According to r2SCAN, CaS2 (I4/mmm) has a mean electron mass of 0.59 electron masses.